Simulation summary

Within r²SCAN, Mo_Ta substitutional defect in amorphous Ta50C25N25 (average over sites) (remark: not checked against measurements; a learned potential made the glass; the electronic state varies in some hops; sites were chosen for an easy hop of the host's atom) is found to have a vacancy-mediated migration barrier into an adjacent Ta vacancy of 1.17 eV and a ΔQ relative to Ta self-diffusion (ΔE_m − E_b, vacancy mechanism, E_b > 0 for attraction) of 0.01 eV.
the reaction Me-amd* + N2H4* → HMe-amd* + NH2NH* on Ru(0001) (HMe-amd: N,N'-dimethylacetamidine, Me-amd: N,N'-dimethylacetamidinate) was studied in harmonic transition-state theory on rev-vdW-DF2 (remark: this method missed its lab check on barriers), where its log10(k_f/s⁻¹) at 200 °C, per site at unit coverages equals 7.2, its log10(k_f/s⁻¹) at 300 °C, per site at unit coverages equals 8.0, its log10(k_f/s⁻¹) at 400 °C, per site at unit coverages equals 8.5 and its lg(k_rev/s⁻¹) at 300 °C, site-normalised, unit coverages equals 6.3.
The reaction Al-O + H2O → Al-OH + H-O of one molecule with one Al-O bond in a-Al3O3N (one representative 1.79 Å bond, attacked Al coordinated by 2 O and 2 N, leaving O by 3 Al at 89° and 131° to that bond) was studied in r2SCAN+rVV10 (remark: this method missed its lab check on reaction energies; a learned potential made the glass; other bonds change too; the search is unsure in glasses with a metal; the attacked bond doesn't fully break), where its reaction energy relative to the gas-phase molecule and the pristine glass (negative = exothermic) equals 0.82 eV.
Within r2SCAN+rVV10//rev-vdW-DF2, adsorbed Al(CH3)3 on Al/Ir-terminated IrAl(110) (remark: the same calculation in rev-vdW-DF2 missed its lab check; a bond is so stretched that an adsorbate may be little more than its pieces; some starts fell apart, so it may be short-lived) is found to have a chemisorption or physisorption energy (negative if bound) of -2.07 eV and a formation energy w.r.t. Al(s) + CH4(g) + H2(g) of 0.11 eV.
Within CCSD(T)//ωB97X-D3(BJ), gas-phase negative ion formation via e⁻ + SiOF2 → SiOF + F⁻ (remark: not checked against measurements) is found to have a thermochemical reaction threshold ΔE(0 K) of 2.89 eV.
Within transition-state theory on ωB97M-V//r2SCAN+rVV10, the reaction N-H* + Ru(EtCp)2 → N-Ru(EtCp)* + EtCpH (Ru(EtCp)2 = bis(ethylcyclopentadienyl)ruthenium) at a full inhibitor layer of methanesulfonic acid (bound by MeSO3H + NH2* → CH3SO3* + NH3; 3.4 per nm²), less one molecule per cell, on amorphous Si3N4 with 4.3×10¹⁴ cm⁻² NH2 and 4.3×10¹⁴ cm⁻² NH (1.16 nm² periodic slab, gas held at 10 Pa) (remark: not checked against measurements; a spectator ligand has slipped on or left its metal; an unconfirmed saddle; its edge-sharing tetrahedra may be unusually reactive; one patch of a glass that a learned potential made; the slab has a lower form; with estimated vibrations) is found to have an Arrhenius activation energy E_a with the adsorbed state as initial state, T = 250 °C of 3.70 eV, a log10 of the rate constant from the adsorbed state in s⁻¹ at 250 °C of -22.7, a log10 of the rate constant of the reverse reaction in s⁻¹ at 250 °C of -0.8 and a log10 of the probability of reaction per gas-surface collision at 250 °C of -32.1.
α-cristobalite SiO2(101) with 4.9 single silanols per nm², in which 1.2 OH per nm² have been replaced by Cl (in-plane supercell area: 1.63 nm2) was studied in r2SCAN+rVV10 (remark: from a provisional projection), where its average Cl–Si ICOHP of added Cl bonded to 1 Si equals -8.08 eV and its ICOBI bond index of the Cl–Si bonds, averaged over added Cl with Si coordination number 1 equals 0.89.
Within B2GP-PLYP-D3(BJ)//ωB97X-D3(BJ), the gas-phase dissociation HfF(NMe2)2 → HfF(NMe2) + NMe2 (remark: not checked against measurements) is found to have an energy required to break the bond at T = 0 K of 3.87 eV.